Simulation summary

Be<sub>2</sub>Ni<sub>3</sub>Si<sub>2</sub> [R-3m] was studied in PBEsol, where its E<sub>f</sub> equals -0.52 eV/atom.
BSeBr [P2<sub>1</sub>/c] was studied in r²SCAN+D4, where its E<sub>f</sub> equals -0.31 eV/atom.
CrMnBiTe<sub>4</sub> [R3m] was studied in r²SCAN+rVV10, where its E<sub>f</sub> equals -0.37 eV/atom.
Within r²SCAN+rVV10, Zr2Pb2AsS2 [R-3m] is found to have an E<sub>f</sub> of -1.10 eV/atom.
Within HSE06, beryllium titanate (BeTiO<sub>3</sub>) [R-3c] is found to have an E<sub>f</sub> of -2.92 eV/atom.
Within r²SCAN+rVV10, tetragonal bismuth oxide bromide [P4/nmm] is found to have an E<sub>f</sub> of -1.29 eV/atom. When it is measured, the formation enthalpy is -297 kJ/mol.
Within PBEsol, NaYCu2O4 [P4/mmm] is found to have an E<sub>f</sub> of -1.73 eV/atom.
Li2MgHfS4 [I-4] was studied in r2SCAN, where its E<sub>f</sub> equals -1.61 eV/atom.
Within r²SCAN+rVV10, LiMoO<sub>3</sub>(OH)·H<sub>2</sub>O [P2<sub>1</sub>] is found to have an E<sub>f</sub> of -1.69 eV/atom.
Within r²SCAN+U, NiSnF6 [R-3] is found to have an E<sub>f</sub> of -2.59 eV/atom.
Bi<sub>4</sub>Sr<sub>3</sub>NaI<sub>2</sub> [I4/mmm] was studied in rev-vdW-DF2, where its E<sub>f</sub> equals -0.95 eV/atom.
Within r²SCAN+rVV10, Y2Ru2I [P63/mmc] is found to have an E<sub>f</sub> of -0.63 eV/atom.
OsZnK<sub>2</sub>O<sub>6</sub> [Fm-3m] was studied in r2SCAN, where its E<sub>f</sub> equals -1.46 eV/atom.
Within r2SCAN, Tc3Fe2RuGe2 [P-4m2] is found to have an E<sub>f</sub> of -0.12 eV/atom.
Mg2AgGa [Fm-3m] was studied in r2SCAN, where its E<sub>f</sub> equals -0.15 eV/atom.
Within r²SCAN+rVV10, LaGe [Cmcm] is found to have an E<sub>f</sub> of -0.94 eV/atom.
ZnYAsO [P4/nmm] was studied in r²SCAN+rVV10, where its E<sub>f</sub> equals -2.06 eV/atom.
Within r2SCAN, InY<sub>3</sub> [Pm-3m] is found to have an E<sub>f</sub> of -0.34 eV/atom.
Within r²SCAN+rVV10, Pt<sub>3</sub>C<sub>2</sub>O<sub>2</sub> [P-31m] is found to have an E<sub>f</sub> of -0.28 eV/atom.
mercury(I) monofluorophosphate (Hg<sub>2</sub>PO<sub>3</sub>F) [Cm] was studied in vdW-DF3-opt2, where its E<sub>f</sub> equals -1.53 eV/atom.
barium carbonate (BaCO<sub>3</sub>) [R-3c] was studied in r²SCAN+rVV10, where its E<sub>f</sub> equals -2.41 eV/atom. Experiment gives BaCO3 (witherite, Pnma) a formation enthalpy of -1219 kJ/mol, or -2.527 eV/atom (298 K).
Within r²SCAN+rVV10, AcBO<sub>3</sub> [R3m] is found to have an E<sub>f</sub> of -3.35 eV/atom.
SnSe2 [P42/nmc] was studied in HSE06+D3, where its E<sub>f</sub> equals -0.37 eV/atom. In experiments on SnSe2 (P-3m1), the formation enthalpy is -124.7 kJ/mol (298 K).
Within r2SCAN, alpha-BaTiP<sub>2</sub>O<sub>8</sub> is found to have an E<sub>f</sub> of -2.97 eV/atom.
Li<sub>2</sub>LaO<sub>3</sub>H [P2<sub>1</sub>/m] was studied in r2SCAN, where its E<sub>f</sub> equals -2.40 eV/atom.
MnIrAl2 [P4/mmm] was studied in r2SCAN, where its E<sub>f</sub> equals -0.65 eV/atom.
LiBaAl3 [I4mm] was studied in PBEsol, where its E<sub>f</sub> equals -0.15 eV/atom.
Sn<sub>5</sub>Nb<sub>3</sub>Cs<sub>2</sub>Br [P-6m2] was studied in r2SCAN, where its E<sub>f</sub> equals -0.42 eV/atom.
Within r2SCAN, KInC<sub>2</sub>O<sub>6</sub> [R-3] is found to have an E<sub>f</sub> of -1.74 eV/atom.
Within r²SCAN+rVV10, K2Cd3BH4 [P3] is found to have an E<sub>f</sub> of -0.26 eV/atom.
Within r2SCAN, SrAl2H2 [P-3m1] is found to have an E<sub>f</sub> of -0.37 eV/atom.
Within r2SCAN, SrIrN [P42/mmc] is found to have an E<sub>f</sub> of -0.72 eV/atom.